Computed values

Crystal & Symmetry & Case & Method & VBM depth below vacuum [eV] \\
\hline
Ga2NAs & P3m1, trigonal & (11-20) slab, 5.4 Å film & PBE & 5.1 \\
SrBiO2I & Cmcm, orthorhombic & (1 0 0) slab, 11.7 Å film & PBE & 5.8 \\
ordered Cd0.5Hg0.5S0.5Se0.5 & R3m, rhombohedral & (11-20) slab, 6.5 Å film & r²SCAN & 5.8 \\
InS & R3m, rhombohedral & 2D sheet, 2 layers & LDA & 6.2 \\